{"formula": "Pb2TeO5", "sg": "C2/c", "xc": "HSE06", "magnetic moment per atom [μB/atom]": 0.0}